Simulation summary

orthorhombic Cu₂HgSiTe₂Se₂ (111) (space group #42), terminated by half a layer of Hg, with Se beneath and, on the other side, terminated by half a layer of Hg, with Te beneath / r2SCAN+rVV10 / mean surface energy 0.47 J/m² / mean tensile surface stress averaged over directions -0.1 N/m
cubic FeN (111) (space group #216), Fe-terminated, with N beneath and, on the other side, N-terminated, with Fe beneath / DFT (r2SCAN) / mean surface energy 1.68 J/m² / mean tensile surface stress averaged over directions 1.1 N/m
orthorhombic LiIrB (011) (space group #70), Ir-terminated, with B beneath and, on the other side, Li-terminated, with Ir beneath / DFT (r2SCAN) / mean surface energy 1.69 J/m² / mean tensile surface stress averaged over directions 1.6 N/m
monoclinic Cu₃V₂O₉(O₂) (space group #12), (100) face, O-terminated, with 2 O and O beneath and, on the other side, terminated by 2 O, with 4 Cu beneath / DFT (r2SCAN) / mean surface energy 0.67 J/m² / mean tensile surface stress averaged over directions 1.0 N/m